Computed values

tetragonal Ni5GeS2 (space group I4/mmm, no. 139) / PBEsol+DMFT / max. long-lived d moment (PM state) 0.097 Bohr magnetons / instantaneous d-shell moment (maximum over sites) 1.036 Bohr magnetons / quasiparticle mass renormalization 1.369
(010)-oriented monoclinic VHfO4 surface (space group P2/c, no. 13), 15.3 Å thick film / DFT-HSE06 / VBM depth below vacuum 7.04 eV
Mo2V2S3Se5 (space group Pm), Ta substituting for V (site 2 of 2), 1 in 4 / r2SCAN+D3(BJ) / N(E) within ~0.4 eV of EF 0.493 states/eV per atom
tetragonal Zn2Pt2Ba (space group I4/mmm, no. 139), point defect Sr_Ba, 1 out of 5 / PET-OMat-S (machine-learned potential) / ΔE_sub -0.18 eV